Computed values

NbRu5Al4 in P4/mmm, (110) surface, 8.6 Å film | r²SCAN | average nearest-neighbor distance ⟨dNN⟩: 2.565 angstrom | film thickness (nucleus to nucleus): 6.749 angstrom | minimum distance between any two atoms: 2.526 angstrom
Cs2LiCdF6 in Fm-3m | GGA-PBEsol | incompressibility: 40 GPa
Pt3B in P6322, Al substituting for B, 1 in 6 | GGA-PBEsol (remark: doubtful) | energy of substitution: 1.41 eV
WCrMn4 in F-43m, #216, neutral W-on-Mn antisite (W(Mn)), supercell of 24 atoms | r²SCAN (remark: doubtful) | density of states N(E) averaged over approximately EF ± 0.4 eV: 1.003 states/eV per atom | DOS spin polarization near EF: 16.20 % | cell spin magnetic moment: 20.35 Bohr magnetons | highest spin moment of any atom: 2.344 Bohr magnetons
BaCaSn, (001) film, about 10 Å thick, with Mg for the outermost Ba | HISS | theoretical band-gap energy: 0.52 eV
Pb2CdS3 in P-3m1, #164, neutral Pb monovacancy (V(Pb)), supercell of 24 atoms | revPBE0 | theoretical widest DOS gap near the Fermi level EF: 1.269 eV
Ni8Si in I4/mmm, #139, neutral interstitial H atom (H(i)), supercell of 27 atoms | r²SCAN | maximum host-atom displacement: 0.040 angstrom
Mo5B2P in I4/mcm, #140, Ta atom occupying a Mo lattice site (Ta(Mo)) (site 3 of 3), 5% Ta substitution | r²SCAN | lattice parameter a: 5.982 angstrom | c-axis length: 11.11 angstrom | avg. dopant–NN distance (9 neighbors): 2.605 angstrom | change in cell volume per atom: 0.477 %